DFT results

| Crystal | Symmetry | Functional | Result |
|---|---|---|---|
| K₂FeO₄ | Pnma | r2SCAN+U | valence-band separation E_v1 − E_v2 within the VBM spin channel 0.00 eV |
| Ca₂NiPt₃As₄ | P4̄m2 | r2SCAN | CIELAB lightness L* 74; CIELAB a* 9; color parameter b* 14; chroma in the CIE L*a*b* colour space 16 |
| Ba₂Pd₄InSb₃ | P4̄m2 | r2SCAN | C_abs/V of a small sphere in water (400–700 nm) 28 μm²/μm³; C_abs/V of a small sphere in water (700–1350 nm) 7.4 μm²/μm³ |
| InTi4Te8 | R3m | r2SCAN+rVV10 | valence-band separation E_v1 − E_v2 within the VBM spin channel 0.00 eV |